Simulation summary

harmonic transition-state theory on r2SCAN+rVV10//rev-vdW-DF2 run on HCHO* → HCO* + H* on acac-precovered Rh(111) (1.9 acac/nm²), 1.57 nm² cell, acac: acetylacetonate (remark: the same calculation in rev-vdW-DF2 missed its lab check on clean surfaces' barriers; the slab's lower magnetic state isn't used) finished: log10 of the forward rate constant in s⁻¹ (200 °C) = 13.0, log10 of the forward rate constant in s⁻¹ (300 °C) = 13.1, log10 of the forward rate constant in s⁻¹ (400 °C) = 13.1, log10 of the backward rate constant in s⁻¹ (300 °C, per site at unit coverages) = 8.1
HSE run on monoclinic HfO2 (space group P21/c), interstitial Ag, charge 0, spin 1/2, about C1 symmetry, nucleus: Hf with 7 O at 2.03 to 2.30 Å, 4.36 Å from the atom with the most spin (remark: hardly checked against measurements for such a metal; this charge is never the stable one; the orbital term is left out, and may be large; the isotropic part lacks core polarization) finished: principal ¹⁷⁷Hf hyperfine value (smallest in size) = 36.6 MHz, principal ¹⁷⁷Hf hyperfine value (middle in size) = 37.3 MHz, principal ¹⁷⁷Hf hyperfine value (largest in size) = 40.1 MHz
HSE run on HfSiO4 (space group I41/amd), La on Hf's site next to interstitial H, charge +2, spin 1, about C1 symmetry, nucleus: H with 1 O at 0.99 Å and 1 La at 2.65 Å, part of the defect, 6.68 Å from the atom with the most spin (remark: the defect's images may have set the spin's place) finished: isotropic ¹H hyperfine coupling a = -0.03 MHz, axial ¹H hyperfine coupling b (A∥ = a + 2b) = 0.17 MHz, net spin on the atom (in its Voronoi cell) = 0.000 electrons
HSE run on 3C-SiC (space group F-43m), Li on C's site, charge +1, 2 unpaired electrons, Li relaxed off the site, like an interstitial beside a vacancy (remark: from a small supercell, whose images affect the defect strongly) finished: distance from Li to C (the 2 nearest C among the neighbors of Li and of its starting site) = 1.96 Å, distance from Li to C (the 3rd nearest C among the neighbors of Li and of its starting site) = 1.97 Å, distance from Li to Si (the nearest Si among the neighbors of Li and of its starting site) = 2.21 Å, distance from Li to Si (the 2nd to 3rd nearest Si among the neighbors of Li and of its starting site) = 2.25 Å, distance from Li to Si (the 4th to 5th nearest Si among the neighbors of Li and of its starting site) = 2.36 Å, distance from Li to Si (the 6th nearest Si among the neighbors of Li and of its starting site) = 2.37 Å
RPBE//rev-vdW-DF2 run on Si3H8* → SiH3SiH2SiH2* + H* on Si-terminated C54-TiSi2(111) with preadsorbed CH3CH(CH3)O at 4.4 nm⁻², simulation cell of 1.36 nm² in the surface plane (remark: the layer has a lower arrangement that the search missed; the saddle has no imaginary mode on a rigid slab; the surface itself rearranges; counts from the reactant's rearranged layer; the top may be too high, as its layer is in a higher form than the reactant's; the search may have missed a lower arrangement of the layer; the barrier may be too low, as DFT didn't follow the whole path) finished: energy of the transition state relative to the gas-phase reactant = 3.56 eV
r²SCAN run on Mn occupying Mo sites at the coincidence-lattice interface of tetragonal MoSi2(110) against Ti-terminated TiN(111), solute replacing the most open Mo atom, one per 0.71 nm², 4:9 surface-cell coincidence, 0.1° rotation, strain on TiN 0.9% and 0.6% (remark: not checked against measurements; an idealized interface, with no sites tried inside the TiN) finished: segregation energy from a substitutional site in bulk MoSi2 (negative if bound) = -0.74 eV
optB86b-vdW on r2SCAN geometries run on TaN (tantalum nitride) (space group P-6m2), Cd diffusion by exchange with a vacancy, N-site species + V_N pair, chemical-potential range cut off by elemental precipitation or spontaneous vacancies, stability against other compounds not imposed (remark: the same calculation in r2SCAN missed its lab check; may not be converged with the cell's size; a structure wasn't relaxed in its final electronic state; diffusion in real samples may be far faster) finished: activation energy of diffusion with equilibrium vacancies (Ta-rich) = 5.02 eV, activation energy of diffusion with equilibrium vacancies (N-rich) = 7.69 eV
transition-state theory on r2SCAN+rVV10 run on hydroxylated α-cristobalite SiO2(101) (single silanols, 4.9 OH/nm²), reaction O-Si(SiCl3)Cl2* + iPrOH → O-Si(SiCl3)Cl(OiPr)* + HCl (co-reactant's ligand exchange; following O-H* + Si2Cl6 → O-Si(SiCl3)Cl2* + HCl; the grafted Si is bonded to one O of the surface; SiCl3 = trichlorosilyl), periodic cell with a 1.63 nm² cross section (remark: this method missed its lab check on barriers; a higher saddle may lie on the way) finished: log10 of the rate of crossing the barrier in s⁻¹ (from the gas at 1 Torr, per free site, 100 °C) = 2.7, log10 of the rate of crossing the barrier in s⁻¹ (from the gas at 1 Torr, per free site, 200 °C) = 1.9, log10 of the rate of crossing the barrier in s⁻¹ (from the gas at 1 Torr, per free site, 300 °C) = 1.4, log10 of the rate of crossing the barrier in s⁻¹ (from the gas at 1 Torr, per free site, 400 °C) = 1.1, log10 of the rate constant of crossing the barrier in s⁻¹ (from the adsorbed state, 100 °C) = 4.0, log10 of the rate constant of crossing the barrier in s⁻¹ (from the adsorbed state, 200 °C) = 5.5
optB88-vdW//rev-vdW-DF2 run on atomic chlorine on the Si-terminated (011) surface of IrSi (lattice axes b < a < c), precovered with 8.9 Cl atoms per nm², simulation cell of 1.57 nm² in the surface plane (remark: the same calculation in rev-vdW-DF2 missed its lab check on clean surfaces) finished: adsorption energy (negative if bound) = -2.62 eV, change in adsorption energy from the clean surface (positive if weaker) = 0.99 eV
LAK on r2SCAN geometries run on a-InGaZnO (In:Ga:Zn = 1:4:1), O atom (bonded to 3 Ga; 2.64 Å from the defect) at interstitial H (charge -1; as H on metal; nearest metals Ga at 1.8 Å, In at 1.9 Å, Ga at 2.2 Å, Ga at 3.2 Å and Ga at 3.3 Å) (remark: such values missed their lab check; a learned potential made the glass; usually not the lowest form at this charge; includes a lasting rearrangement of the glass) finished: quadrupole coupling C_Q of ¹⁷O = 5.67 MHz
r²SCAN run on Rh2Si (space group Pnma), Co2Si-type phase, cell edges b < a < c, stretched along [001] with zero transverse and shear stresses finished: true tensile stress (at 1% tensile strain) = 1.56 GPa, true tensile stress (at 2.5% tensile strain) = 3.75 GPa, true tensile stress (at 5% tensile strain) = 7.08 GPa, true tensile stress (at 7.5% tensile strain) = 9.56 GPa, true tensile stress (at 10% tensile strain) = 10.8 GPa, true tensile stress (at 12.5% tensile strain) = 11.0 GPa
RPBE//r2SCAN+rVV10 run on surface-fluorinated rutile-type SnO2(110) with an areal F density of 9.3 nm⁻², ligand transfer F* + SiHCl(CH3)2 → Cl* + SiHF(CH3)2, which hands Cl to a top Sn atom (originally bonded to 5 O and 1 F), lateral cell area of 1.29 nm² (remark: not checked against measurements; sensitive to the slab's thickness) finished: adsorption energy before reaction (negative if bound) = 0.14 eV, reaction energy (from the separated reactants to the separated products) = -0.41 eV, reaction energy (from the separated reactants to the adsorbed products, before desorption) = -0.19 eV, desorption energy of the gaseous product = -0.22 eV
r²SCAN run on Ru (ruthenium) (space group P6_3/mmc), under (0001)[2-1-10] shear, all other stress components relaxed (remark: past the first instability in r2SCAN) finished: true shear stress (at 10.5% shear strain) = 17.3 GPa, true shear stress (at 14% shear strain) = 19.4 GPa, true shear stress (at 15.9% shear strain) = 19.7 GPa, true shear stress (at 17.5% shear strain) = 19.5 GPa, true shear stress (at 18.4% shear strain) = 19.1 GPa, true shear stress (at 19.2% shear strain) = 18.6 GPa
rev-vdW-DF2 run on reaction dmap* → CH3N(CH3)CH2C(CH3)O* + H* on Al/Ni-terminated NiAl(110) precovered with 2.4 dmap per nm², 1.64 nm² cell, dmap: 1-dimethylamino-2-propoxide (remark: this method missed its lab check on clean surfaces' barriers; the layer rearranges into a lower form than its reference; the layer has a lower arrangement that the search missed; the layer rearranges into a higher form than its reference, and a lower one may exist) finished: reverse activation barrier from the separately adsorbed products = 0.59 eV
optB88-vdW//rev-vdW-DF2 run on reaction CHC* → CH* + C* on Mo/Si-terminated tetragonal MoSi2(110) (remark: the same calculation in rev-vdW-DF2 missed its lab check) finished: activation barrier from the adsorbed reactant = 1.14 eV
GGA-PBEsol run on Ge (germanium) (space group Fd-3m), ordered alloy formed by replacing 1 out of every 16 Ge atoms with B, neutral Ge15B supercell, space group F-43m, (111)[11-2] shear, all other stress components relaxed finished: true shear stress (at 1.4% shear strain) = 0.50 GPa, true shear stress (at 3.5% shear strain) = 1.28 GPa, true shear stress (at 7% shear strain) = 2.41 GPa, true shear stress (at 10.5% shear strain) = 3.46 GPa, true shear stress (at 14% shear strain) = 4.37 GPa, true shear stress (at 17.5% shear strain) = 5.00 GPa
optB88-vdW//rev-vdW-DF2 run on the reaction Al(CH3)ClI* → Al(CH3)Cl* + I* on Al-terminated D023-ZrAl3(110) (remark: this method puts whole depositions too far uphill) finished: reaction energy (each species adsorbed separately) = -0.16 eV
r2SCAN+rVV10 run on otherwise hydrogen-terminated Si(110) surface, band of the antisymmetric Ge-H stretch of GeH3 bonded to Ge (2 modes per cell) at the reacting site after the step Ge2H6(g) → GeH3* + GeH3* (at two bonded surface atoms (bare Ge and bare Ge)), lateral cell size 1.3 nm² (remark: not checked against measurements; the product may have lower forms) finished: infrared intensity (per cell, field normal to the surface) = 1.4 km/mol
r2SCAN+rVV10 run on polar o-HfO2 co-doped with cation-site Al (3.12%) and anion-site H (1.56%), unstressed, disorder represented by a single Hf31AlO63H quasirandom cell (remark: not checked against measurements) finished: Hill bulk modulus = 221 GPa, Hill shear modulus = 117 GPa
HSE run on interstitial O near the interface of HfSiO4 on Si(001), 0.7 Å into the Si from interface 2, the lower (001) face of Si against HfSiO4, bonded to 2 Si at charge 0 (remark: one site in one model; shallow levels aren't counted) finished: stable charge across the gap of Si = 0.00 e
ωB97X-D3(BJ) run on the gas-phase protolysis Hf(CH3O)4 + CH3CH2OH → Hf(CH3CH2O)(CH3O)3 + CH3OH finished: activation entropy at 298 K and 1 bar (from separated reactants, singlet path) = -175.0 J/(mol K), zero-point contribution to the activation enthalpy (from separated reactants, singlet path) = -3.3 kJ/mol
RPBE on rescaled PBEsol geometries run on Ir (space group Fm-3m), (210) surface, unreconstructed, vicinal to (110) (remark: not checked against measurements) finished: surface energy = 2.8 J/m2
HSE06 on r2SCAN geometries run on amorphous In-Zn oxide (In:Zn = 2:1), O atom (bonded to 2 In and 1 Zn; 2.69 Å from the defect) at an O vacancy holding two H (charge 0; as two H on metals; the missing O was bonded to 1 In and 2 Zn; nearest metals Zn at 2.0 Å, In at 2.1 Å, Zn at 2.3 Å, In at 3.4 Å and In at 3.4 Å) (remark: such values missed their lab check; a learned potential made the glass) finished: quadrupole coupling C_Q of ¹⁷O = 5.45 MHz
r²SCAN run on Ta2N (ditantalum nitride) (space group P-31m), solute Fe atoms, rich limits from the elemental reference phases or the onset of spontaneous vacancy formation, neglecting secondary compound phases (remark: this method missed its lab check) finished: equilibrium activation energy of diffusion by Ta vacancies, from its most stable site (Ta-rich) = 5.52 eV, equilibrium activation energy of diffusion by Ta vacancies, from its most stable site (N-rich) = 3.97 eV